Q: What does r²SCAN+D3(BJ)-ATM give for the point defect Zr_Li in rhombohedral LiNbO3 (R3c, #161) (1 out of 8) (remark: doubtful: the moment doesn't fit the electron count, so bands are partly filled on this k-mesh)?
A: The total magnetization of the cell is 1.741 μ_B and the maximum local spin moment is 0.181 μ_B.

Task: estimate the MACE-MPA-0 (machine-learned potential) result for tetragonal Ga2 Mn5 Zn1 (I4/mmm, #139).
Answer: atomic volume 13.2 A^3/atom

Task: estimate the r²SCAN+rVV10 result for monoclinic Mo4 S2 Se3 Te3 (Pm, #6).
Answer: bulk modulus K 48 GPa

Q: What does r2SCAN meta-GGA give for the point defect Nb_Ti (8-fold site) in orthorhombic Co5 Mo1 Ti6 (Immm, #71) (1 out of 12) (remark: doubtful: it includes the strain energy of another functional's geometry)?
A: The substitution energy E_sub is 0.65 eV.